Calculated properties

| compound | space group | case | functional | remark | result |
|---|---|---|---|---|---|
| CsGeBiI6 | P312, trigonal | - | vdW-DF-C09 | doubtful: it relaxed to a cell whose proportions differ from the given one's by over 8% | B0 13 GPa |
| 1T-Gd2CCl2 | - | - | LDA+U | doubtful: the gap is so narrow that the bands may be inverted | directionally averaged hole effective mass (harmonic mean) 0.875 m_0 |
| Y6Al2CN | P4/mmm | - | SevenNet-0 (machine-learned potential) | - | atomic volume 22.9 Å³ per atom |
| Co8ZnInAl6 | Fmmm, orthorhombic | - | DFT (PBEsol) | - | formation enthalpy -0.44 eV per atom |
| In7GaAs4P4 | Pm, monoclinic | - | DFT (r2SCAN) | - | formation enthalpy -0.38 eV per atom |
| La2GeCl2 | R-3m, rhombohedral | +0.8% biaxial strain parallel to (0001) | HSE06+D3 | - | atomic volume 31.5 Å³ per atom |
| Ti3SiC4 | P-6m2 | - | hybrid DFT (HSE06) | doubtful: it includes the strain energy of another functional's geometry | formation enthalpy 0.21 eV per atom |
| LaAuTe2 | Pc, monoclinic | - | revM06 | - | theoretical Eg^dir 3.544 eV |
| Y2Li2In | P4/mbm, tetragonal | - | DFT (r2SCAN) | - | theoretical bandgap 0.00 eV |
| CoNi2Cd | P4/mmm, tetragonal | - | DFT (PBEsol) | - | B0 169 GPa |
| BaSnHf2O6 | Pmm2, orthorhombic | - | DFT (r2SCAN) | - | formation enthalpy -3.25 eV per atom |
| Au2Ni2In2BiSb | Pm, monoclinic | using the Co2Ni2In2BiSb cell parameters | DFT (PBEsol) | - | theoretical bandgap 0.00 eV |